Calculated properties

Li2MgBr2Cl2 (Cmmm) by PBEsol → aggregate shear-wave velocity VS 2.115 km/s, Debye temperature (elastic) 254.5 K
Lu2Pd2Si (Immm) by PBEsol → aggregate shear-wave velocity VS 1.926 km/s, Debye temperature (elastic) 243.0 K
LiAg2NbSeS3 (Cm) by PET-OMat-S (machine-learned potential) → aggregate shear-wave velocity VS 1.655 km/s, Debye temperature (elastic) 179.6 K
KCaYF6 (P-6) by PBEsol → aggregate shear-wave velocity VS 3.068 km/s, Debye temperature (elastic) 433.2 K
Zr2TiNb6 (Fmmm) by PET-OMat-S (machine-learned potential) → aggregate shear-wave velocity VS 1.555 km/s, Debye temperature (elastic) 196.3 K
Rb2SnMg2Te4 (C2/m) by PBEsol → aggregate shear-wave velocity VS 1.629 km/s, Debye temperature (elastic) 164.6 K
In3BP4 (P-4m2) by r2SCAN → aggregate shear-wave velocity VS 2.938 km/s, Debye temperature (elastic) 349.7 K
ordered Sr0.5Ca0.5Al2O4 (Pm) by PBEsol → aggregate shear-wave velocity VS 4.666 km/s, Debye temperature (elastic) 700.8 K
Mg3Zn3S2Te3Se (Cm) by PBEsol → aggregate shear-wave velocity VS 2.036 km/s, Debye temperature (elastic) 230.0 K, harmonic mean of the directional hole effective masses 0.500 m0
RhScAl2S6 (R-3) by vdW-DF2 → aggregate shear-wave velocity VS 3.509 km/s, Debye temperature (elastic) 427.2 K
GeSSe (I2_12_12_1) by LDA (remark: doubtful: it relaxed to a cell whose proportions differ from the given one's by over 8%) → aggregate shear-wave velocity VS 1.834 km/s, Debye temperature (elastic) 211.2 K
TiNb2Mn (Immm) by PBEsol → aggregate shear-wave velocity VS 2.810 km/s, Debye temperature (elastic) 378.9 K
ordered Sr0.5Ca0.5Cd2O3 (C2) by MACE-MPA-0+D3(BJ) (machine-learned potential) → aggregate shear-wave velocity VS 2.686 km/s, Debye temperature (elastic) 372.1 K
MgScInAl (Pmmm) by HSE12s → aggregate shear-wave velocity VS 3.542 km/s, Debye temperature (elastic) 426.1 K
MgIn2Se2Te2 (P1) by PBEsol → aggregate shear-wave velocity VS 1.640 km/s, Debye temperature (elastic) 172.7 K
ordered AgZnAl0.5Ga0.5Te3 (P1) by PET-OMAD-S+D3(BJ) (machine-learned potential) → aggregate shear-wave velocity VS 1.785 km/s, Debye temperature (elastic) 195.8 K